1. rhombohedral CsNa$_{2}$Ag$_{3}$Sb$_{2}$ [R$\bar{3}$m], temperature: 300: Boltzmann equation in PET-MAD, on a structure that the potential relaxed and DFT didn't direction-averaged lattice thermal conductivity at 300 K from the phonon BTE with a machine-learning interatomic potential 0.54 W/m-K, phonon thermal conductivity in the direction of highest conductivity at 300 K from Boltzmann transport calculations with an ML potential 0.56 W/m-K, lattice contribution to the thermal conductivity at 300 K, minimized over direction (Boltzmann equation, ML interatomic potential) 0.49 W/m-K, max-to-min anisotropy ratio of the phonon thermal conductivity at 300 K from BTE calculations with a machine-learned force field 1.13, mean phonon thermal conductivity κ$_{ph}$ at 300 K for isotopically pure material (Boltzmann transport, machine-learned force field) 0.54 W/m-K, MLIP-predicted mean relative line width of the phonon modes at 300 K from the Peierls-Boltzmann equation 6.0 %
2. double perovskite Ba2ScNbO6 [Fm-3m]: HSE06+D3 computed band-gap energy 4.34 eV